| compound | symmetry | functional | remark | result |
|---|---|---|---|---|
| Sr5FeMo4O15 | P1 | r2SCAN+U | - | hydrostatic pressure coefficient of the energy gap -11.1 meV/GPa; calculated change in band gap per unit volumetric strain 1.88 eV; d(log moment)/d(log volume) 0.32; modulus of hydrostatic compression 169 GPa |
| FeMoSi | Pnma | r2SCAN meta-GGA | - | EFG tensor eigenvalue Vzz for Si -0.25 ×10²¹ V/m²; quadrupole asymmetry parameter for silicon 0.68 |
| CrCo6Al5 | Cmmm | r2SCAN meta-GGA | metallic, and in good metals electrons carry most of the heat | K/G 1.66; vl 7.17 km s⁻¹; shear-wave speed cs 4.14 km s⁻¹; Debye sound velocity vD 4.60 km s⁻¹; Debye temperature TD 608 K; minimum lattice thermal conductivity κ_min 1.7 W m⁻¹ K⁻¹ |
| IrCaF5 | C2/c | r2SCAN meta-GGA | - | energy above the ground-state hull 57 meV per atom; cohesive energy (E_coh) 4.61 eV per atom; D_calc 5.15 g/cm^3; formation energy E_f calculated with spin–orbit coupling (SOC) -2.681 eV per atom |
| NbTi3AlCa5Si5O25 | P-1 | HSE06 hybrid DFT | - | calculated band gap in the presence of spin-orbit coupling 4.66 eV |
| NiMn3Hf4 | P2/m | r2SCAN meta-GGA | - | Bader volume averaged over Hf sites 16.5 Å^3; Bader volume averaged over Mn sites 17.9 Å^3; Bader volume averaged over Ni sites 18.7 Å^3 |
| Ga5Zn3La2 | Ibam | r2SCAN meta-GGA | - | avg. Bader charge (La) 1.46 e; avg. Bader charge (Zn) -0.29 e; avg. Bader charge (Ga) -0.41 e |
| ordered Hf0.5Zr0.5Pd | Amm2 | r2SCAN meta-GGA | - | imaginary part of the interband dielectric function at 0.5 eV 64; imaginary part of the interband dielectric function at 0.75 eV 55; imaginary part of the interband dielectric function at 1 eV 45; imaginary part of the interband dielectric function at 1.25 eV 35; imaginary part of the interband dielectric function at 1.5 eV 28; imaginary part of the interband dielectric function at 2 eV 18 |
| IrNi2MgC | P4/mmm | r2SCAN meta-GGA | - | net spin moment 0.00 μ_B/atom |
| Mg6CoMnO8 | P4/mmm | r2SCAN+U | - | electron effective mass 47.00 m0 |
| PuS2Cl2 | C2/m | r2SCAN+rVV10 | - | maximum spin moment within an atomic sphere 4.11 μB |
| La2HfVN5 | Cmc21 | r2SCAN meta-GGA | - | calculated smallest same-k valence-to-conduction gap with SOC 1.35 eV |
| Al6Am4O12Te | I-43m | r2SCAN meta-GGA | - | 2p orbital population per O atom (occupied states) 5.1; mean energy of the filled oxygen 2p states measured from the valence band edge -6.26 eV; 5s orbital population per Te atom (occupied states) 1.6; mean energy of the filled tellurium 5s states measured from the valence band edge -11.69 eV; 5p orbital population per Te atom (occupied states) 4.5; mean energy of the filled tellurium 5p states measured from the valence band edge -3.30 eV |
| K2MgNp3O12 | C2/m | r2SCAN meta-GGA | - | net spin moment 0.06 μ_B/atom |
| GaAgSrGe2 | I-4m2 | r2SCAN meta-GGA | - | Bader volume averaged over Sr sites 19.4 Å^3; Bader volume averaged over Ag sites 21.9 Å^3; Bader volume averaged over Ga sites 19.6 Å^3; Bader volume averaged over Ge sites 23.6 Å^3 |
| MoCrO4 | I4_1md | r2SCAN+U | - | hole effective mass mh* in the (001) plane 1.9 m0; effective hole mass along the crystallographic c axis 1.6 m0 |
| ZnTlLiCl4 | P2_1/m | r2SCAN+rVV10 | - | 6s orbital population per Tl atom (occupied states) 2.0; mean energy of the filled thallium 6s states measured from the valence band edge -2.63 eV; 6p orbital population per Tl atom (occupied states) 0.7; 3d orbital population per Zn atom (occupied states) 10; mean energy of the filled zinc 3d states measured from the valence band edge -5.07 eV; 3p orbital population per Cl atom (occupied states) 5.6 |
| Zn3Fr2F8 | C2/m | r2SCAN shifted to the HSE06 gap | - | photon energy at which the direct absorption coefficient reaches 1 μm⁻¹ 7.32 eV; calculated onset–gap separation (E_onset − E_gap) 1.13 eV; photon energy at which the direct absorption coefficient reaches 10 μm⁻¹ 8.22 eV; absorption coefficient at 589 nm from direct transitions 0.00 per μm; photovoltaic efficiency limit of a 0.5 μm film from direct optical transitions 0.0 % |
| Pd5Se | C2/m | r2SCAN meta-GGA | - | Bader volume averaged over Pd sites 15.4 Å^3; Bader volume averaged over Se sites 15.3 Å^3 |
| double perovskite RuHoSr2O6 | - | r2SCAN meta-GGA | - | electron effective mass me* along the b direction 0.61 m0; electron effective mass along a 0.73 m0 |
| Al6Sc5Y | Immm | r2SCAN meta-GGA | - | imaginary part of the interband dielectric function at 0.5 eV 9.2; imaginary part of the interband dielectric function at 0.75 eV 14; imaginary part of the interband dielectric function at 1 eV 18; imaginary part of the interband dielectric function at 1.25 eV 25; imaginary part of the interband dielectric function at 1.5 eV 37; imaginary part of the interband dielectric function at 2 eV 30 |
| ordered Zr1.5Ti0.5Rh | P4/mmm | r2SCAN meta-GGA | - | intraband plasma frequency 3.34 eV; Fermi velocity vF (rms) 3.27 ×10⁵ m/s; bulk resistivity × electron mean free path 16.1 ×10⁻¹⁶ Ω m²; lowest free-carrier plasma energy 2.37 eV; maximum plasma frequency 3.73 eV; ρ0λ along the best axis 13.0 ×10⁻¹⁶ Ω m² |
| HfK2Cl6 | P2_1/c | r2SCAN+rVV10 | - | energy separation between the two highest valence bands 0.00 eV |
| Rh2ScSb | Fm-3m | r2SCAN meta-GGA | - | Bader volume averaged over Sc sites 9.9 Å^3; Bader volume averaged over Rh sites 18.6 Å^3; Bader volume averaged over Sb sites 19.0 Å^3 |
| HgSe2·2NH3 | P-1 | r2SCAN+rVV10 | - | avg. Bader charge (Hg) 0.50 e; avg. Bader charge (N) -1.13 e; avg. Bader charge (H) 0.38 e; avg. Bader charge (Se) -0.27 e |
| YTiCo2 | P4/mmm | r2SCAN meta-GGA | - | Bader volume averaged over Y sites 15.3 Å^3; Bader volume averaged over Ti sites 10.5 Å^3; Bader volume averaged over Co sites 19.2 Å^3 |
| MgRu6Si5 | Immm | r2SCAN meta-GGA | - | avg. Bader charge (Mg) 1.62 e; avg. Bader charge (Ru) -0.89 e; avg. Bader charge (Si) 0.74 e |
| C9H9NO3 | P-1 | r2SCAN+rVV10 | - | calculated VBM–CBM gap 1.87 eV |
| AuMgSc2 | P4/mmm | r2SCAN meta-GGA | - | imaginary part of the interband dielectric function at 0.5 eV 48; imaginary part of the interband dielectric function at 0.75 eV 41; imaginary part of the interband dielectric function at 1 eV 47; imaginary part of the interband dielectric function at 1.25 eV 28; imaginary part of the interband dielectric function at 1.5 eV 23; imaginary part of the interband dielectric function at 2 eV 15 |
| SnCaF4 | P4/mmm | r2SCAN meta-GGA | - | energy above the ground-state hull 88 meV per atom; cohesive energy (E_coh) 4.72 eV per atom; D_calc 4.36 g/cm^3; formation energy E_f calculated with spin–orbit coupling (SOC) -3.236 eV per atom |
| Ga4Pt5Pd4 | I4/m | r2SCAN meta-GGA | - | perceptual lightness L* 81; CIELAB a* 0.00; b* coordinate in CIELAB colour space 5; chroma C* 5 |
| C16H14S2 | P-1 | r2SCAN+rVV10 | - | formation enthalpy 0.34 eV per atom |